{"compound": "CrNi₁₄Ge", "space_group": "P4/mmm", "method": "r²SCAN with spin–orbit coupling", "magnetocrystalline anisotropy energy [meV per magnetic atom]": 0.0084, "μ₀H_K [T]": 0.75}
{"compound": "YFeRuSi₂", "space_group": "I4̄m2", "method": "r²SCAN with spin–orbit coupling", "magnetocrystalline anisotropy energy [meV per magnetic atom]": 0.18}
{"compound": "VCo₂Pt₈", "space_group": "C2/m", "method": "r²SCAN with spin–orbit coupling", "magnetocrystalline anisotropy energy [meV per magnetic atom]": 1.7}
{"compound": "CrPO4·H2O", "space_group": "C2/c", "method": "r²SCAN with spin–orbit coupling", "magnetocrystalline anisotropy energy [meV per magnetic atom]": 0.027}
{"compound": "CrNi₁₄Si", "space_group": "P4/mmm", "method": "r²SCAN with spin–orbit coupling", "magnetocrystalline anisotropy energy [meV per magnetic atom]": 0.0058}
{"compound": "W₃Cr₁₃", "space_group": "Amm2", "method": "r²SCAN with spin–orbit coupling", "magnetocrystalline anisotropy energy [meV per magnetic atom]": 0.14}
{"compound": "CaCuCrS3", "space_group": "P21/m", "method": "r²SCAN with spin–orbit coupling", "magnetocrystalline anisotropy energy [meV per magnetic atom]": 0.026}
{"compound": "SrRhAsO6", "space_group": "P312", "method": "r²SCAN with spin–orbit coupling", "magnetocrystalline anisotropy energy [meV per magnetic atom]": -4.7}